Simulation summary

C2 S1 Zn1 Zr4 (space group P-6m2, #187); r2SCAN; electronic DOS at the Fermi energy 0.56 per eV per atom
Al3 Mo1 V12 (space group Pmmm, #47); r2SCAN; electronic DOS at the Fermi energy 1.17 per eV per atom
Mg3 Zn4 Zr1 (space group P4/mmm, #123); r2SCAN; electronic DOS at the Fermi energy 0.31 per eV per atom
N8 Sc4 Ta3 Ti1 (space group R-3m, #166); r2SCAN; electronic DOS at the Fermi energy 0.34 per eV per atom
Co1 Fe1 Ta1 (space group Imma, #74); r2SCAN; electronic DOS at the Fermi energy 1.13 per eV per atom
Ag3Au6Ge (space group P21/m); r2SCAN; electronic DOS at the Fermi energy 0.30 per eV per atom
Al2 Cu1 Ga1 Sc4 (space group R-3m, #166); r2SCAN; electronic DOS at the Fermi energy 0.69 per eV per atom
Cr5 Se6 Te2 (space group C2/m, #12); r2SCAN; electronic DOS at the Fermi energy 0.21 per eV per atom
Ba3Pt4Bi4 (space group P-1); r2SCAN+rVV10; electronic DOS at the Fermi energy 0.51 per eV per atom
Al2 In1 Sc9 (space group P4/mmm, #123); r2SCAN; electronic DOS at the Fermi energy 0.69 per eV per atom
Cu1 Ni1 Zr4 (space group I422, #97); r2SCAN; electronic DOS at the Fermi energy 0.93 per eV per atom
Ge1 Mn1 Ni1 Ru1 (space group F-43m, #216); r2SCAN; electronic DOS at the Fermi energy 0.27 per eV per atom